| Compound | Space group | System | Method | Remark | Result |
|---|---|---|---|---|---|
| NaAl2TaO6 | R-3 | - | WC | doubtful: it includes the strain energy of another functional's geometry | formation energy from the elements -2.72 eV/atom |
| dicalcium cuprate (Ca2CuO3) | Immm | H-on-O substitution (HO) (next to 1 Cu), dopant: H, 16.7% | r²SCAN | doubtful: the average over energy may be far from the value at the Fermi level itself, and can even change the other way | density of states within about 0.4 eV of the Fermi energy 0.243 states/eV per atom |
| HfTi3Al2 | P-3m1 | Ga substituting for Al, 1 in 12 | optPBE-vdW | doubtful: it includes the strain energy of another functional's geometry | energy of substitution -0.18 eV |
| Nb4AuAlC2 | P-6m2 | (11-20) surface, slab thickness = 7.8 Å | WC | - | vacuum work function 3.41 eV |
| Nb3B4 | Immm | (010) surface, 8.2 Å film | r2SCAN+rVV10 | - | density of states within about 0.2 eV of the Fermi energy 0.494 states/eV per atom |
| CaZnIn | P31m | neutral In vacancy (VIn) (next to 6 Ca and 3 Zn), 27-atom supercell, elemental reference states | r²SCAN | - | ΔEf 0.78 eV |
| Cr2SbTe6 | P-31m | (11-20) surface, slab thickness = 7.0 Å | HSE | not the ground state | calculated energy gap 0.00 eV |
| HgBiAs | R3m | (11-20) surface, 8.0 Å film | HSE | - | calculated energy gap 0.92 eV |